Simulation summary

Crystal; Symmetry; System; Method; Wavenumber of the lowest-lying optical phonon at the Brillouin zone centre (negative if imaginary) [cm-1]
CsCl-type RuSi; -; +3.6% shear deformation between [001] and [110]; PBE; 179.9
La2ScGaO6; P4/mmm; -; SevenNet-l3i5 (machine-learned potential); -117.3
ordered NiGe0.5Si0.5; #11; -; PET-OMat-S (machine-learned potential); 120.3
Zr2CN; #123; (100) biaxial strain, ε = -1.5%; PBEsol; 220.4